Simulation summary

Within r²SCAN+rVV10, YScTe2 in R3m is found to have a states at the Fermi level of 0.38 per eV per atom.
As4Mn2V in No. 12 was studied in r2SCAN meta-GGA, where its states at the Fermi level equals 0.28 per eV per atom.
CuSr2Zn5 in No. 63 was studied in r2SCAN meta-GGA, where its states at the Fermi level equals 0.48 per eV per atom.
Ba8N8Ru3 in No. 12 was studied in r2SCAN meta-GGA, where its states at the Fermi level equals 0.44 per eV per atom.
Within r2SCAN meta-GGA, CoY3Zn2 in No. 62 is found to have a states at the Fermi level of 0.57 per eV per atom.
Within r2SCAN meta-GGA, AuBa4Rh in No. 14 is found to have a states at the Fermi level of 0.39 per eV per atom.
Within r2SCAN meta-GGA, CaPt5Sb in R-3 is found to have a states at the Fermi level of 0.74 per eV per atom.
Ga2LaZn4 in No. 65 was studied in r2SCAN meta-GGA, where its states at the Fermi level equals 0.30 per eV per atom.
Within r2SCAN meta-GGA, Au14CrSn in No. 38 is found to have a states at the Fermi level of 0.33 per eV per atom.
Pd8Si2Zn in No. 12 was studied in r2SCAN meta-GGA, where its states at the Fermi level equals 0.37 per eV per atom.
NPTi3 in No. 63 was studied in r2SCAN meta-GGA, where its states at the Fermi level equals 0.42 per eV per atom.
InLa2Sn2 in No. 127 was studied in r2SCAN meta-GGA, where its states at the Fermi level equals 0.55 per eV per atom.
Within r2SCAN meta-GGA, Ir9NiW2 in No. 123 is found to have a states at the Fermi level of 0.56 per eV per atom.
Cu3MnO6 in Cmmm was studied in r²SCAN+U, where its states at the Fermi level equals 0.19 per eV per atom.
Within r2SCAN meta-GGA, AlNi4Si in No. 26 is found to have a states at the Fermi level of 0.34 per eV per atom.
CuHf3Ru2 in No. 123 was studied in r2SCAN meta-GGA, where its states at the Fermi level equals 0.48 per eV per atom.